Calculations on AgCu2SbSe4 [I-42m, tetragonal] with r²SCAN yield a density of states within about 0.4 eV of the Fermi energy of 0.234 states/eV per atom.
Calculations on a Sc dopant on a Ti site in TiAu2 [I4/mmm, tetragonal] (substituted fraction x = 1/9) with GGA-PBEsol yield a density of states within about 0.4 eV of the Fermi energy of 0.629 states/eV per atom, a spin polarization around the Fermi energy of 17.24 %, a net μ_spin per cell of 1.999 μ_B and a highest spin magnetic moment among all atomic sites of 0.214 μ_B.
With r²SCAN, we obtain for a Cd dopant on a Ge site in Hf4Co7Ge6 [Im-3m, cubic] (16.7% Cd doping) a density of states within about 0.4 eV of the Fermi energy of 0.512 states/eV per atom.
Calculations on Cu4CrFeSn2S8 [I-4m2, tetragonal] with GGA-PBEsol yield a density of states within about 0.4 eV of the Fermi energy of 0.409 states/eV per atom, a spin polarization around the Fermi energy of -0.17 %, a highest spin magnetic moment among all atomic sites of 2.960 μ_B and a formation energy referenced to the P-42m phases of Cu2FeSnS4 and Cu2CrSnS4 of -1.463 meV/atom.
Calculations on CrRh3 [Pm-3m, cubic] with r2SCAN+rVV10 yield a density of states within about 0.4 eV of the Fermi energy of 1.027 states/eV per atom, a spin polarization around the Fermi energy of 24.74 % and a highest spin magnetic moment among all atomic sites of 2.907 μ_B.
With GGA-PBEsol, we obtain for a Sb dopant on a Sn site (site 3 of 6) in Sn6GeSi5 [Pm, monoclinic] (substituted fraction x = 1/12) a density of states within about 0.4 eV of the Fermi energy of 0.217 states/eV per atom.
With TM, we obtain for a neutral vacancy on the Y sublattice (site 1 of 2) in SrY4Se5 [R-3m, rhombohedral] (30-atom host supercell) a density of states within about 0.4 eV of the Fermi energy of 0.357 states/eV per atom.
Calculations on CaNbGe [I4/mmm, tetragonal] with GGA-PBEsol yield a density of states within about 0.4 eV of the Fermi energy of 0.590 states/eV per atom.
Calculations on a neutral Ge-on-Si antisite (next to 6 Ni and 3 Pt) in Pt3Ni5GeSi3 [Pm] (24-atom cell) with HSE06 yield a density of states within about 0.4 eV of the Fermi energy of 0.154 states/eV per atom.
With r2SCAN+SOC, we obtain for a neutral vacancy on the S sublattice (next to 3 Sn) in WSn3S4Se4 [R3m, rhombohedral] (48-atom host supercell) a density of states within about 0.4 eV of the Fermi energy of 0.253 states/eV per atom.
Calculations on Pt3Te2Se [R32, rhombohedral] with HSE06 yield a density of states within about 0.4 eV of the Fermi energy of 0.448 states/eV per atom.
With HSE06, we obtain for a Ge dopant on a Ga site (site 2 of 5) in ZnIn4Ga5 [P1, triclinic] (substituted fraction x = 1/15) a density of states within about 0.4 eV of the Fermi energy of 0.348 states/eV per atom.
With r2SCAN+D3(BJ)+SOC, we obtain for a neutral Ti vacancy in TiPt6Sn [P4/mmm] (32-atom cell) a density of states within about 0.4 eV of the Fermi energy of 0.501 states/eV per atom.
Calculations on a neutral H interstitial in BaGa3Al4 [P4/mmm] (32-atom cell) with r²SCAN yield a density of states within about 0.4 eV of the Fermi energy of 0.218 states/eV per atom.
Calculations on Cd substituting for Al (14-fold site) in ScTiNi4Al2 [P4/mmm] (1 in 8) with HSE06 yield a density of states within about 0.4 eV of the Fermi energy of 0.450 states/eV per atom.
With r²SCAN, we obtain for rocksalt HfC a density of states within about 0.4 eV of the Fermi energy of 0.122 states/eV per atom.
With GGA-PBEsol, we obtain for Ti5Ru3CoCu3 [P4mm] a density of states within about 0.4 eV of the Fermi energy of 0.927 states/eV per atom, a spin polarization around the Fermi energy of -7.28 % and a highest spin magnetic moment among all atomic sites of 0.541 μ_B.
Calculations on Cd substituting for Sc (14-fold site) in Mg4Sc3Ag [P4/mmm] (1 in 12) with HSE06 yield a density of states within about 0.4 eV of the Fermi energy of 0.558 states/eV per atom.
Calculations on BaPt2Au3 [P6/mmm, hexagonal] with LDA (VWN) (remark: doubtful) yield a density of states within about 0.4 eV of the Fermi energy of 0.410 states/eV per atom.
With SCAN+rVV10, we obtain for Heusler MnFe2Al [Fm-3m, cubic] (remark: not the ground state; doubtful: the result may owe much to the strain of another method's geometry) a density of states within about 0.4 eV of the Fermi energy of 1.158 states/eV per atom, a spin polarization around the Fermi energy of -9.29 % and a highest spin magnetic moment among all atomic sites of 1.913 μ_B.
With r²SCAN, we obtain for an O dopant on a N site (site 5 of 5) in HfZr3NbN5 [Cm, monoclinic] (substituted fraction x = 1/15) a density of states within about 0.4 eV of the Fermi energy of 0.315 states/eV per atom.
Calculations on a neutral vacancy on the Ni sublattice (site 4 of 5) in PtNi5GeSi5 [Pm, monoclinic] (24-atom host supercell) with GGA-PBEsol yield a density of states within about 0.4 eV of the Fermi energy of 0.309 states/eV per atom.
Calculations on a neutral In-on-Mg antisite (next to 1 Ga, 7 In and 4 Mg) in Mg4In3Ga2 [C2/m] (36-atom cell) with GGA-PBEsol yield a density of states within about 0.4 eV of the Fermi energy of 0.379 states/eV per atom.
With GGA-PBEsol, we obtain for Cl substituting for C in Hf6CN [P-31c] (16.7% Cl) a density of states within about 0.4 eV of the Fermi energy of 0.667 states/eV per atom.
With GGA-PBEsol, we obtain for Zr6RhSb2 [P31m, trigonal] a density of states within about 0.4 eV of the Fermi energy of 0.810 states/eV per atom.
Calculations on an In dopant on an Ag site (6-fold site) in YAg5 [F-43m, cubic] (substituted fraction x = 1/20) with GGA-PBEsol yield a density of states within about 0.4 eV of the Fermi energy of 0.459 states/eV per atom.
With GGA-PBEsol, we obtain for neutral In on the Y site (site 5 of 5) in Y12In3Al [P4/mmm, tetragonal] (32-atom host supercell) a density of states within about 0.4 eV of the Fermi energy of 1.106 states/eV per atom.
With r²SCAN, we obtain for WGeSi [Fmm2, orthorhombic] a density of states within about 0.4 eV of the Fermi energy of 0.156 states/eV per atom.
With TM, we obtain for Mo3Ru [Pm-3n, cubic] a density of states within about 0.4 eV of the Fermi energy of 1.086 states/eV per atom.
Calculations on a P dopant on a Se site (next to 2 Ta and 1 W) in TaWS3Se [P1, triclinic] (substituted fraction x = 1/4) with r²SCAN yield a density of states within about 0.4 eV of the Fermi energy of 0.421 states/eV per atom.
Calculations on Ti2Ni3Cu [P-3m1, trigonal] with r²SCAN yield a density of states within about 0.4 eV of the Fermi energy of 0.832 states/eV per atom.
Calculations on a La dopant on a Ba site in BaCaPtAl [R3m, rhombohedral] (substituted fraction x = 1/7) with MS1 yield a density of states within about 0.4 eV of the Fermi energy of 0.870 states/eV per atom.